Calculated properties

According to RPBE, a single Mo adatom at a type-A step edge (square microfacet) of Ru(0001) (remark: the same calculation in r2SCAN+rVV10 missed its lab check on barriers) has a hopping barrier on the upper terrace of 0.548 eV, a barrier for descending the step by a hop, from its upper edge of 0.986 eV, a Ehrlich-Schwoebel barrier by a hop (descent saddle less terrace saddle) of 0.696 eV, a barrier for descending the step by exchange, from its upper edge of 0.380 eV and a Ehrlich-Schwoebel barrier by exchange (descent saddle less terrace saddle) of 0.091 eV.

According to RPBE, a single Rh adatom at a B-type step on Rh(111) with 50% Al in the edge row, at every other site (remark: the same calculation in r2SCAN+rVV10 missed its lab check on barriers; the adatom is metastable, as it's lower once it enters or rearranges the surface; the added element's arrangement is assumed) has a hopping barrier on the upper terrace of 0.159 eV, a hopping barrier along the step's foot of 0.611 eV, a barrier for descending the step by a hop, from its upper edge of 0.671 eV, a Ehrlich-Schwoebel barrier by a hop (descent saddle less terrace saddle) of 0.156 eV, a barrier for descending the step by exchange, from its upper edge of 0.242 eV and a Ehrlich-Schwoebel barrier by exchange (descent saddle less terrace saddle) of -0.273 eV.